Simulation summary

- amorphous SiO2 with 4.1 OH per nm², reaction O-[C4H12NSi]* + HfCp(OMe)3 → O-Hf(C5H5)(OMe)2* + [C4H12NSi]OMe (HfCp(OMe)3 = (cyclopentadienyl)trimethoxohafnium) at a full inhibitor layer of bis(dimethylamino)dimethylsilane (bound by SiMe2(NMe2)2 + H* → SiC4H12N* + C2H7N; 2.1 per nm²), less one molecule per cell,, 1.45 nm² cell: ωB97M-V//r2SCAN+rVV10 (remark: not checked against measurements; from a constrained structure, not a true saddle; one patch of a glass that a learned potential made; the reference layer relaxed to a lower form; the slab has a lower form) energy of the transition state with respect to the separated reactants 0.38 eV, barrier height measured from the adsorbed state 1.35 eV